intermetallic MgTiZnGa (space group Pmmm, no. 47) / r2SCAN / net magnetic moment 0.00 μB/atom
Cs6TaP4 (cesium tantalum phosphide) (space group P63mc, no. 186) / r2SCAN+rVV10 / volume 39.8 Å³/atom
Cr2Ir3B5 (chromium iridium boride) (space group Imm2, no. 44) / r2SCAN / elastic constant (C11) 485 GPa / elastic constant (C12) 137 GPa / elastic constant (C13) 108 GPa / elastic constant (C22) 613 GPa / elastic constant (C23) 193 GPa / elastic constant (C33) 453 GPa
LiNiAmF6 (lithium nickel americium fluoride) (space group P-31c, no. 163) / r2SCAN+U / calculated least direct gap 0.83 eV / calculated band gap with spin-orbit coupling 0.55 eV
Mn3Fe3Te2O16 (space group P1, no. 1) / r2SCAN+U shifted to the HSE06 gap / calculated onset above band gap 0.35 eV / onset of direct absorption at 10 per μm 3.69 eV / direct absorption at 589 nm 0.00 per μm / efficiency of an ideal solar cell 0.5 μm thick by direct absorption 12.2 %
CaUNbO6 (calcium uranium niobium oxide) (space group P-31c, no. 163) / r2SCAN+U / energy above hull 63 meV/atom / density 6.02 g/cm³
NaMoSi2O6 (space group C2/c, no. 15) / r2SCAN+U / volume 11.1 Å³/atom
FrTi2Br7 (space group P21/m) / HSE06 / sizes of the largest moments within atomic spheres (Ti) 0.83 μB
intermetallic Cu2Zn7 (space group P-31m, no. 162) / r2SCAN / reflectance (450 nm) 79 % / reflectance (550 nm) 80 % / reflectance (633 nm) 81 % / reflectance (650 nm) 81 %
intermetallic Sr3Ni2In3 (space group C2/m, no. 12) / r2SCAN (remark: metallic, and in good metals electrons carry most of the heat) / bulk over shear modulus 1.92 / longitudinal sound speed 3.45 km/s / transverse sound speed 1.91 km/s / mean sound speed 2.13 km/s / Debye temperature 211 K / minimum lattice thermal conductivity 0.45 W/(m K)
La6Ge3N2 (space group I4/mmm) / r2SCAN / plasma frequency 1.05 eV / rms Fermi velocity 2.33 ×10⁵ m/s / resistivity times mean free path 114 ×10⁻¹⁶ Ω m² / lowest plasma frequency 0.52 eV / highest plasma frequency 1.23 eV / resistivity times mean free path along best axis 84.9 ×10⁻¹⁶ Ω m²
C17H15BrO2S (space group P-1, no. 2) / r2SCAN+rVV10 / electrons per atom (filled shells, C 2p) 2.8 / band centre from the valence band top (filled shells, C 2p) -4.95 eV / electrons per atom (filled shells, H 1s) 0.7 / band centre from the valence band top (filled shells, H 1s) -5.56 eV / electrons per atom (filled shells, O 2p) 4.5 / band centre from the valence band top (filled shells, O 2p) -4.28 eV
intermetallic La3Mg2Cu4 (space group C2/m, no. 12) / r2SCAN / elastic constant (C11) 56.0 GPa / elastic constant (C12) 53.0 GPa / elastic constant (C13) 36.4 GPa / elastic constant (C22) 82.9 GPa / elastic constant (C23) 49.6 GPa / elastic constant (C33) 68.4 GPa
Hf2ZrAuN (space group P4/mmm) / r2SCAN / plasma frequency 3.94 eV / rms Fermi velocity 4.51 ×10⁵ m/s / resistivity times mean free path 14.6 ×10⁻¹⁶ Ω m² / lowest plasma frequency 3.81 eV / highest plasma frequency 4.18 eV / resistivity times mean free path along best axis 13.5 ×10⁻¹⁶ Ω m²
intermetallic Sr4CuSn8 (space group Pmm2, no. 25) / r2SCAN / states at the Fermi level 0.52 per eV per atom
intermetallic TaCuSn2 (space group P4/nmm, no. 129) / r2SCAN / electrons per atom (filled shells, Sn 5p) 2.8 / band centre from the Fermi level (filled shells, Sn 5p) -4.16 eV